Simulation summary

| Compound | System | Theory | Remark | V_2 − V_1 (mean electrostatic potential at each layer's atoms, layers numbered from the bottom) [mV] | V_3 − V_2 (mean electrostatic potential at each layer's atoms, layers numbered from the bottom) [mV] | V_4 − V_3 (mean electrostatic potential at each layer's atoms, layers numbered from the bottom) [mV] | V_5 − V_4 (mean electrostatic potential at each layer's atoms, layers numbered from the bottom) [mV] |
|---|---|---|---|---|---|---|---|
| 5-layer MoS2 with AbA BcB AbA CaC AbA stacking | stacking listed bottom to top, anions in uppercase | optB86b-vdW | not checked against measurements | -48.8 | 58.0 | 58.3 | -65.6 |